[GGA-PBEsol] 14H-SiC, (10-10) biaxial strain, ε = -3%: electron effective mass = 0.43 electron masses; vs observed: unstrained SiC (phase not stated): electron mass 0.6 m_e (mean value)
[GGA-PBE] Li4ZrS3O in Cmc21, uniaxial [100] strain of +0.8%: hole mass (harmonic mean over directions) = 1.206 m_e, energy relative to the unstrained cell = 0.140 meV/atom, uniaxial stress, positive in tension = 0.401 GPa
[LDA] Co2PtPd in Pmmm, (001) biaxial strain, ε = +0.75%: magnetic moment = 1.1 μB per atom
[r²SCAN] B2 RuTa in Pm-3m: density of states within about 0.2 eV of the Fermi level = 1.518 states/eV per atom, mean Fermi velocity = 3.471 10⁵ m/s
[GGA-PBEsol] CaBrCl in P2/m, +2.4% biaxial strain in the (001) plane: longest distance from Br to its first shell of neighbours = 2.886 Å, strain normal to the (001) plane = -4.298 %
[r²SCAN+D4] Cu2O in Pn-3m, under +3% shear between [001] and [110]: electron effective mass = 0.91 electron masses; vs observed: unstrained Cu2O (cuprite, Pn-3m): electron mass 0.99 m_e (polaron mass, before polaron correction)
[r²SCAN] BiAlO3 in R-3c: formation energy = -2.2 eV per atom
[r²SCAN] TaNbCN in P4/mmm: lattice constant a = 3.133 Å, lattice constant c = 4.458 Å, density = 11.38 g/cm³, mean distance to the nearest neighbour = 2.215 Å, shortest distance from N to its first shell of neighbours = 2.215 Å, longest distance from N to its first shell of neighbours = 2.229 Å